third transition state in the aqueous cleavage of the Si-N bond of SiH2(NH2)-NHSiH3 (a cluster model of hydrogen-rich nitride or polysilazane) by HF with H3O⁺, 3 further explicit waters, etchant at 1 mol/L, its parts already together, associative path; at this point: Si-F forms and H transfer
functional: ωB97M-V/SMD//B3LYP-D4
Wiberg bond index of the Si–N bond to the leaving group: 0.41
q_IAO(central Si): 1.29 e
q_IAO(leaving N): -0.94 e
Si-F Wiberg bond order (forming bond): 0.15

[Cr(OH)₄(H₂O)₂]⁻(aq), geometry: octahedral, multiplicity: 4
functional: ωB97M-V/SMD//B3LYP-D4 with 12 explicit outer waters
mean total intrinsic atomic orbital (IAO) charge of the outer-shell waters: -0.51 e

TiAl3 (I4/mmm), interstitial F, most stable site, F next to 2 Al and 1 Ti, F taken from HF with release of H2
functional: PBEsol on rescaled r2SCAN geometries
remark: not checked against measurements
solution energy E_sol excluding zero-point energy: 1.50 eV
heat of solution with the ZPE correction calculated in r2SCAN: 1.45 eV

As dangling bond, one As, one Ga and one In backbond, near the Al₂O₃/In₀.₅Ga₀.₅As(001) interface with As-terminated In₀.₅Ga₀.₅As, 1.3 Å into the In0.5Ga0.5As from interface 1, the upper As-terminated (001) face of In0.5Ga0.5As against Al2O3, total charge +1, reaction: As-H + H in a bond of the channel → bare As + H2
functional: r2SCAN
remark: one path at one site in one model; the bonds that change differ from those named; the reactants have a lower arrangement; a lower spin state wasn't relaxed; only H's modes are counted; not checked against measurements
zero-point energy contribution to the forward reaction barrier for hydrogen (¹H): -0.117 eV
ZPE correction to E_a,fwd with D in place of H: -0.082 eV
ΔE_ZPE,rev (H): -0.080 eV
zero-point shift of the backward barrier, ²H: -0.057 eV
zero-point energy of the products minus that of the reactants, with hydrogen: -0.036 eV
ΔZPE of reaction for D: -0.026 eV